DFT results

Mg2InTe2I3 (P3m1) | r²SCAN+rVV10 | density: 4.82 g/cm³ | energy above competing phases: 16 meV/atom | cohesive energy: 2.89 eV/atom